{"formula": "[SrCl(H2O)7]⁺(aq)", "case": "SAP geometry, singlet spin state", "xc": "B3LYP-D4/C-PCM with 12 explicit outer waters", "mean distance from strontium to the coordinated chlorine atoms [angstrom]": 3.007, "mean Sr–O(H2O) bond length [angstrom]": 2.677, "number of H-bonds donated by the solute to the outer waters": 13, "hydrogen-bond number N_HB (donor: outer waters, acceptor: solute)": 7}